With HSE06-D3(BJ), we obtain for the band of the Si-O stretch of OH bonded to Hf and Si (one mode per cell) at the reacting site after the step O-HfBr3* + H2S → O-HfBr2(SH)* + HBr (earlier: HfBr4 binds at O-H and loses Br as HBr) on α-cristobalite SiO2(101) with 4.9 single silanols per nm² (1.6 nm² cell) (remark: the product may have lower forms) a mean length of the stretching bonds of 1.675 Å.